Calculated properties

Task: estimate the ωB97M-V//PBE0-D3(BJ) result for the gas-phase reaction Mo(CO)5(PF3) → Mo(CO)5 + PF3 (remark: this method missed its lab check).
Answer: Δ_rG (500 K, 1 bar) 68 kJ mol⁻¹ and Δ_rG (700 K, 1 bar) 32 kJ mol⁻¹

Q: What does ωB97M-V//PBE0-D3(BJ) give for the gas-phase reaction Ti(C5Me5)(OMe)3 → Ti(OMe)3 + C5Me5 (remark: not checked against measurements; unsure, as CCSD(T) disagrees)?
A: The Δ_rG (500 K, 1 bar) is 165 kJ mol⁻¹ and the Δ_rG (700 K, 1 bar) is 121 kJ mol⁻¹.

Q: What does ωB97M-V//PBE0-D3(BJ) give for the gas-phase reaction Co(triaz)3 → Co(triaz)2 + triaz (triaz: 1,3-diisopropyltriazenido) (remark: not checked against measurements; the functionals disagree widely; a ground state's spin is unsure)?
A: The Δ_rG (500 K, 1 bar) is 46 kJ mol⁻¹ and the Δ_rG (700 K, 1 bar) is -13 kJ mol⁻¹.

Task: estimate the ωB97M-V//PBE0-D3(BJ) result for the gas-phase reaction Ru(iPr-amd)2(CO)2 + H2 → RuH(iPr-amd)(CO)2 + HiPr-amd (iPr-amd: N,N'-diisopropylacetamidinato) (remark: not checked against measurements).
Answer: Δ_rG (500 K, 1 bar) 12 kJ mol⁻¹ and Δ_rG (700 K, 1 bar) -10 kJ mol⁻¹